Crystal & Space group & Functional & Result \\
\hline
Cu2PtSc2 & #71 & r2SCAN & orbital-resolved DOS at EF for Sc 3d (eV⁻¹ per Sc atom) 0.73; orbital-resolved DOS at EF for Pt 5d (eV⁻¹ per Pt atom) 0.13; orbital-resolved DOS at EF for Cu 3d (eV⁻¹ per Cu atom) 0.065 \\
Rb2CeCuCl8 & P-1 & r²SCAN+rVV10 & E(VB) − E(VB−1) in the spin channel of the valence-band maximum 0.09 eV \\
In3SnZn & #14 & r2SCAN & orbital-resolved DOS at EF for Zn 3d (eV⁻¹ per Zn atom) 0.009; orbital-resolved DOS at EF for In 5s (eV⁻¹ per In atom) 0.11; orbital-resolved DOS at EF for In 5p (eV⁻¹ per In atom) 0.33; orbital-resolved DOS at EF for Sn 5s (eV⁻¹ per Sn atom) 0.083; orbital-resolved DOS at EF for Sn 5p (eV⁻¹ per Sn atom) 0.40 \\
Al2BaMgSi & #44 & r2SCAN & Al–Si nearest-neighbor distance 2.56 Å; Mg–Si nearest-neighbor distance 2.73 Å; Ba–Si nearest-neighbor distance 3.49 Å \\
CaHfPt2Sc & #119 & r2SCAN & orbital-resolved DOS at EF for Ca 3d (eV⁻¹ per Ca atom) 0.42; orbital-resolved DOS at EF for Sc 3d (eV⁻¹ per Sc atom) 0.83; orbital-resolved DOS at EF for Hf 5d (eV⁻¹ per Hf atom) 1.25; orbital-resolved DOS at EF for Pt 5d (eV⁻¹ per Pt atom) 0.12 \\
P2S7ScTl2 & #5 & r²SCAN+rVV10 & ΔE_hull 0.0 meV per atom; cohesive energy per atom 3.94 eV atom⁻¹; D_calc 4.26 g/cc; formation energy per atom including spin-orbit coupling -0.788 eV atom⁻¹ \\
Cs3MnCl7 & P4/mbm & r²SCAN+U+rVV10 & Vzz(Mn) -1.27 ×10²¹ V/m²; Mn-site field-gradient asymmetry parameter 0.10; absolute value of eQV_zz/h at the manganese nucleus 10.2 MHz; Mn NQR frequency ν_NQR (highest line) 3.04 MHz \\
CaGe2O10SrTi2 & #4 & r²SCAN + spin-orbit coupling & spin splitting of the valence band 2 meV; magnitude of the conduction-band spin splitting 0.00 meV \\